Computed values

Within r2SCAN+rVV10, H2O2 adsorbed on α-cristobalite SiO2(101) with 2.4 OSiMe3 and 2.4 OH per nm² (coverage 0.61 per nm², intact) (remark: one of several forms of this termination; at best metastable, as a reacted form is lower in r2SCAN+rVV10) is found to have an energy cost of deforming the surface to its adsorbed geometry of 0.13 eV, a ΔE_def of the adsorbate of 0.07 eV, an interaction energy between the deformed adsorbate and the deformed surface of -1.03 eV, an E_ads,nl (nonlocal dispersion part of the adsorption energy) of -0.19 eV, a ΔZPE_ads of 0.08 eV and a highest harmonic ν̃ of the adsorbate of 3542 cm-1.
atomic Br adsorbed on hydroxylated monoclinic HfO2(-111), with 2.3 terminal OH and 2.3 bridging OH per nm² (coverage 0.76 per nm²) was studied in r2SCAN+rVV10, where its energy cost of deforming the surface to its adsorbed geometry equals 0.25 eV, its interaction energy between the deformed adsorbate and the deformed surface equals -1.33 eV, its E_ads,nl (nonlocal dispersion part of the adsorption energy) equals -0.20 eV, its ΔZPE_ads equals 0.02 eV and its highest harmonic ν̃ of the adsorbate equals 127 cm-1.
GaMe3 adsorbed on Si(100)-(2×1), with one Cl on each dimer atom (coverage 0.85 per nm², intact) was studied in r2SCAN+rVV10 (remark: at best metastable, as a reacted form is lower in r2SCAN+rVV10), where its energy cost of deforming the surface to its adsorbed geometry equals 0.00 eV, its ΔE_def of the adsorbate equals 0.01 eV, its interaction energy between the deformed adsorbate and the deformed surface equals -0.38 eV and its E_ads,nl (nonlocal dispersion part of the adsorption energy) equals -0.24 eV.
Within r2SCAN+rVV10, SbEt3 adsorbed on hydroxylated α-Al2O3(0001), with 15.3 bridging OH per nm² (coverage 0.73 per nm², intact) is found to have an energy cost of deforming the surface to its adsorbed geometry of 0.03 eV, a ΔE_def of the adsorbate of 0.03 eV, an interaction energy between the deformed adsorbate and the deformed surface of -0.77 eV and an E_ads,nl (nonlocal dispersion part of the adsorption energy) of -0.43 eV.